amorphous In-Zn mixed oxide with a molar In-to-Zn ratio of 5:1, Zn atom (bonded to 4 O at 1.89 to 2.08 Å), defect-free, melt-quenched sample 1
functional: LAK on r²SCAN geometries
remark: such values missed their lab check; a learned potential made the glass
⁶⁷Zn quadrupole coupling constant (C_Q): -17.3 MHz

melt-quenched amorphous InGaZnO4 (quench rate 270 K/ps), Zn atom (bonded to 4 O and 1 H; to 4 O without the defect; 1.84 Å from the defect) at an O vacancy holding one H (charge +1; as H on metal; the missing O was bonded to 1 In, 1 Ga and 2 Zn; nearest metals Ga at 1.9 Å, Zn at 2.0 Å, In at 2.1 Å, Zn at 2.6 Å and Ga at 3.5 Å)
functional: r2SCAN meta-GGA
remark: such values missed their lab check; a learned potential made the glass
⁶⁷Zn quadrupole coupling constant (C_Q): -13.4 MHz
quadrupole asymmetry parameter η: 0.50

amorphous In-Zn mixed oxide with a molar In-to-Zn ratio of 1:5, Zn atom (neighbours O at 1.98, 1.99, 1.99 and 2.04 Å; nearest metal Zn at 2.71 Å; 2.05 Å from the defect) at an O vacancy (charge +2; the missing O was bonded to 4 Zn; nearest metals Zn at 1.7 Å, Zn at 2.1 Å, Zn at 2.9 Å, Zn at 2.9 Å and Zn at 3.0 Å)
functional: r2SCAN meta-GGA
remark: such values missed their lab check; a learned potential made the glass
⁶⁷Zn quadrupole coupling constant (C_Q): -11.9 MHz
quadrupole asymmetry parameter η: 0.66

amorphous In-Zn mixed oxide with a molar In-to-Zn ratio of 1:2, Zn atom (bonded to 4 O; 2.51 Å from the defect) at interstitial H (charge +1; as a hydroxyl; nearest metals Zn at 2.5 Å, Zn at 2.6 Å, In at 2.6 Å, In at 2.6 Å and Zn at 2.8 Å)
functional: r2SCAN meta-GGA
remark: such values missed their lab check; a learned potential made the glass
⁶⁷Zn quadrupole coupling constant (C_Q): 28.6 MHz
quadrupole asymmetry parameter η: 0.73